Simulation summary

A (001) film of La3RhSe2 (about 9 Å thick (on the ordered crystal's own axes), with S for the outermost Se) was studied in WC, where its calculated bandgap equals 0.00 eV.

Within r²SCAN+SOC, Sr3Mg2 (P4/mbm) is found to have a near-Fermi-level density of states (DOS, window half-width ≈ 0.4 eV) of 0.963 states/eV per atom.

A neutral Ta-on-Zr antisite in a sheet of Zr2TaS6 (27-atom cell) was studied in r2SCAN meta-GGA (remark: doubtful: the cells may differ in a second way, such as a distortion that only some of them made, so their differences needn't come from the stated change), where its geometric thickness (center to center of the outermost atoms) equals 3.254 angstrom and its maximum displacement of a host atom from its unrelaxed position equals 0.326 angstrom.

Within r²SCAN+rVV10, a 2D sheet of CaSb₂F₁₂ (P1̄) (2 layers) is found to have a calculated direct gap Eg,dir of 6.056 eV.

HgZn₂S₃ (P2₁) was studied in DFT (PBEsol) (remark: doubtful: it relaxed to a cell whose proportions differ from the given one's by over 8%), where its mean atomic volume equals 21.1 Å3/atom.

Mg₄RhPd₂Au (R3̄m) was studied in r2SCAN meta-GGA, where its enthalpy of formation equals -0.64 eV per atom.

Within r2SCAN meta-GGA, CaPd₆Cu₆ (C2/m) is found to have a unit-cell edge length a of 10.06 angstrom, a cell parameter along the b axis of 8.580 angstrom and a c-axis lattice parameter of 4.918 angstrom.

Within r2SCAN meta-GGA, the Ru_Fe defect (site 2 of 2) in 6H-BaFeO₃ (1 in 6) (remark: doubtful) is found to have a substitutional energy of 0.63 eV.

Ta₅Fe (P4/mmm) was studied in HSE06 hybrid DFT, where its net spin moment equals 0.10 μ_B/atom.

Within DFT (PBEsol), the neutral Nb_Rh defect in Nb₂RhAl₃ (P6₃/mmc) (36-atom cell) is found to have a near-Fermi-level density of states (DOS, window half-width ≈ 0.4 eV) of 0.625 states/eV per atom.

Within r2SCAN meta-GGA, Zr3Te2Se (Cmcm) is found to have a mean atomic volume of 22.9 Å3/atom.

Within HSE06+D3(BJ), the Te_Se defect (site 1 of 3) in TaSn₂S₃Se₃ (P3m1) (1 in 12) is found to have a substitutional energy of 0.89 eV.